First-principles data

We ran r2SCAN+DMFT at 600 K with a fixed double counting, paramagnetic, with an assumed rate for phonons on Fe₅B₂ (space group Cmmm, #65) and found that its DMFT thermopower in the paramagnetic state at 600 K is -5 μV K⁻¹.